Calculated properties

1. bare Si(100) slab with p(2×2) dimer buckling, S atom (bonded to 2 H, and to Si of the surface) of intact adsorbed H2S, coverage 0.85 per nm²: r2SCAN+rVV10 (remark: at best metastable, as a reacted form is lower) shortest S-H bond distance 1.36 Å, maximum bond distance r_max(S–H) 1.37 Å, adsorbate–substrate bond distance d(S–Si) 2.37 Å, vertical position with respect to the top non-H surface atom prior to adsorption 1.6 Å
2. removal of NH₂ from gaseous TiCl(NH₂)₃ to leave TiCl(NH₂)₂: PBE0-D3(BJ)//ωB97X-D3(BJ) (remark: not checked against measurements) D_0 3.45 eV